Computed values

wurtzite aluminium nitride (P6$_{3}$mc, #186), Pd atom occupying an Al lattice site, charge 0, spin 3/2, about C3v symmetry, nucleus: N with 4 Al at 1.89 to 1.91 Å, 3.07 Å from the atom with the most spin by PBEsol on HSE06 geometries -> isotropic hyperfine parameter A$_{iso}$ of ¹⁴N 1.56 MHz, ¹⁴N dipolar HFCC A$_{dip}$ (A∥ = A$_{iso}$ + 2A_dip) 0.43 MHz, C$_{Q}$(¹⁴N) 0.08 MHz, Voronoi spin population of the atom 0.030 electrons
cubic boron nitride, Mn atom occupying a B lattice site, charge -1, spin 5/2, about Td symmetry, nucleus: N with 3 B at 1.50 Å and 1 Mn at 1.86 Å, 1.86 Å from the atom with the most spin, mean of 4 alike by DD-PBE0 on HSE06 geometries -> isotropic hyperfine parameter A$_{iso}$ of ¹⁴N -0.62 MHz, ¹⁴N dipolar HFCC A$_{dip}$ (A∥ = A$_{iso}$ + 2A_dip) 0.77 MHz, C$_{Q}$(¹⁴N) -2.72 MHz, Voronoi spin population of the atom 0.091 electrons
wurtzite gallium mononitride, complex formed by an In atom occupying a Ga lattice site and a Ga vacancy, charge -2, spin 1/2, about Cs symmetry, nucleus: N with 3 Ga at 1.85 to 1.86 Å, 3.41 Å from the atom with the most spin, mean of 2 alike by r2SCAN on HSE06 geometries (remark: in a test radical the isotropic part was over 25% off the all-electron value) -> isotropic hyperfine parameter A$_{iso}$ of ¹⁴N 6.00 MHz, ¹⁴N dipolar HFCC A$_{dip}$ (A∥ = A$_{iso}$ + 2A_dip) 2.93 MHz
β-trisilicon tetranitride, Re atom occupying a Si lattice site, charge +2, spin 1/2, about Cs symmetry, nucleus: N with 2 Si at 1.78 to 1.80 Å and 1 Re at 1.84 Å, 1.84 Å from the atom with the most spin, mean of 2 alike by r2SCAN on HSE06 geometries (remark: in a test radical the isotropic part was over 25% off the all-electron value) -> isotropic hyperfine parameter A$_{iso}$ of ¹⁴N -2.38 MHz, ¹⁴N dipolar HFCC A$_{dip}$ (A∥ = A$_{iso}$ + 2A_dip) 1.88 MHz
sinoite (disilicon dinitride oxide), complex formed by an Al atom occupying a Si lattice site and a B atom occupying a Si lattice site, charge 0, spin 1, about C1 symmetry, nucleus: N with 1 B at 1.66 Å and 2 Si at 1.81 to 1.82 Å, 2.64 Å from the atom with the most spin by DD-PBE0 on HSE06 geometries -> isotropic hyperfine parameter A$_{iso}$ of ¹⁴N 17.3 MHz, ¹⁴N dipolar HFCC A$_{dip}$ (A∥ = A$_{iso}$ + 2A_dip) 19.7 MHz, C$_{Q}$(¹⁴N) 4.12 MHz, Voronoi spin population of the atom 0.837 electrons